| crystal | system | functional | remark | common logarithm of the uptake rate on H-terminated SiGe normalized to that on SiO₂ (lower limit, 400 °C) | common logarithm of the uptake rate on H-terminated SiGe normalized to that on SiO₂ (lower limit, 500 °C) | common logarithm of the uptake rate on H-terminated SiGe normalized to that on SiO₂ (lower limit, 600 °C) | upper bound on log10 of the uptake rate ratio of H-terminated SiGe to SiO₂ at 400 °C | upper bound on log10 of the uptake rate ratio of H-terminated SiGe to SiO₂ at 500 °C | upper bound on log10 of the uptake rate ratio of H-terminated SiGe to SiO₂ at 600 °C |
|---|---|---|---|---|---|---|---|---|---|
| H-terminated Si₀.₅Ge₀.₅(100)-(2×1) with each dimer atom singly H-capped vs. non-crystalline SiO₂ with 4.1 OH per nm² | initial uptake of GeCl4 with no inhibitor, precursor at 10 Pa | transition-state theory on HSE06-D3(BJ)//r2SCAN+rVV10 (no better than guessing on published processes) | r2SCAN+rVV10 missed its lab check on sticking probabilities; first steps on ideal surfaces, not a film's selectivity; one patch of a glass that a learned potential made; the limits are for a further step that takes 1 s or no time; the reference surface relaxed to a lower form; the slab has a lower form; this approach missed its lab check on selectivity; uptake on H-terminated SiGe may be too low; uptake on SiO2 may be too high | -4.7 | -3.9 | -3.3 | -1.6 | -1.3 | -1.0 |